First-principles data

r2SCAN gives tellurium substituting for sulfur (Te_S) in tetragonal AgCd2TlS4 (I-42m, #121) (1 in 16) a unit cell dimension a of 5.962 angstrom, a c-axis lattice parameter of 11.73 angstrom, an average of the 4 shortest interatomic distances from the doping site of 2.794 angstrom and a lattice volume change on a per-atom basis of 2.015 %.
v2-sregTM gives orthorhombic WNi2 (110) (Immm, #71) (10.6 Å film) a workfunction of 5.12 eV.
PBEsol predicts that trigonal Rh2Pd7 (P-31m, #162) has a c33 of 355.6 GPa, a c44 of 65.03 GPa, an isotropic Poisson ratio (VRH) of 0.352, a longitudinal wave velocity of the polycrystalline aggregate of 5.120 km s⁻¹, a vt (polycrystal) of 2.449 km s⁻¹ and a Debye temperature from elastic wave velocities of 337.8 K.
r2SCAN gives a neutral iron-site vacancy (V_Fe) in tetragonal Fe2PtNi (I4/mmm, #139) (32-atom cell) a density of states within about 0.4 eV of the Fermi energy of 0.595 states/eV per atom, a spin polarization ratio near the Fermi energy of -58.05 % and a maximum local spin moment of 3.271 μB.
In experiments on MnGaGe (P4/nmm), the ordered moment is 1.66 μB (Cu2Sb type, for Mn, M(I) site). LDA gives MnGaGe (P4/nmm) a density of states within about 0.4 eV of the Fermi energy of 0.663 states/eV per atom, a spin polarization ratio near the Fermi energy of -47.07 % and a maximum local spin moment of 1.466 μB.
r2SCAN+rVV10 gives Zn substituting for Al (site 3 of 3) in Sc2InAl3N6 (Pmm2) (1 in 12) (remark: doubtful: it includes the strain energy of another functional's geometry) an energy of substitution of 4.13 eV.
Measurements on Cu0.4Au0.6 (alloy) find a mean surface energy of 0.91 J/m² (1123 K). BEEF-vdW predicts that monoclinic Au3Cu2 (001) (C2/m, #12) (8.9 Å film) (remark: doubtful: it includes the strain energy of another functional's geometry) has a surface energy σ of 0.97 J/m².
Measurements on Cu2CdSnSe4 (I-42m) find a band gap of 0.9 eV (stannite, 298 K). AM05 predicts that stannite Cu2CdSnSe4 has a theoretical largest spacing between adjacent energy levels near the Fermi level of 0.442 eV and a theoretical E_LUMO − E_HOMO of 0.000 eV.
PBEsol gives germanium substituting for silicon (Ge_Si) in cubic SrIrSi (P213, #198) (1 in 8) a density of states within about 0.4 eV of the Fermi energy of 0.589 states/eV per atom.
HSE06 gives orthorhombic ordered Ga0.125Al0.875Sb0.25As0.75 (Pmm2, #25) a V/N of 24.4 Å^3/atom.
r2SCAN+SOC gives a neutral niobium-site vacancy (V_Nb) (site 2 of 3) in rhombohedral Nb7Rh (R-3m, #166) (32-atom cell, Rh-rich) (remark: doubtful: it includes the strain energy of another functional's geometry) a defect formation energy of 2.45 eV.
N12 gives a nanosheet of rhombohedral SnAsSe3 (R3m, #160) (1 layer) a density of states within about 0.2 eV of the Fermi energy of 0.558 states/eV per atom.
LDA predicts that a neutral zinc-site vacancy (V_Zn) (next to 6 Sc, 3 Zn and 2 Zr) in rhombohedral Sc2Zr3Zn2 (R3m, #160) (28-atom cell, from the pure elements) (remark: doubtful: it includes the strain energy of another functional's geometry) has a defect formation energy of 2.20 eV.
r2SCAN gives CoNi2Pt2 (C2) a density of states within about 0.4 eV of the Fermi energy of 0.997 states/eV per atom, a spin polarization ratio near the Fermi energy of -66.19 % and a maximum local spin moment of 2.113 μB.
PBEsol predicts that cubic MoO2 (111) (Fm-3m, #225) (8.5 Å film) has an E_vac − E_VBM of 4.67 eV.
MACE-MPA-0 (machine-learned potential) predicts that monoclinic Sc3HfO (Cm, #8) has a formation energy per atom of -1.23 eV/atom.